First-principles data

At the MGGAC level, Ti2VN3 (space group P21/m) shows an electronic DOS in a window of about ±0.4 eV centered on the Fermi energy of 0.485 states/eV per atom.

According to r2SCAN, a Mo_Nb center in NbRu2Pt (space group P4/mmm) (substitution level 1/8) has an electronic DOS in a window of about ±0.4 eV centered on the Fermi energy of 0.699 states/eV per atom.

At the HSE06 level, Cu4GaP10 (space group R3m) shows an electronic DOS in a window of about ±0.4 eV centered on the Fermi energy of 0.293 states/eV per atom.

At the PBEsol level, a neutral Ru-on-Ni antisite in Ru3NiAl4 (space group I4/mmm) (32-atom cell) shows an electronic DOS in a window of about ±0.4 eV centered on the Fermi energy of 0.550 states/eV per atom.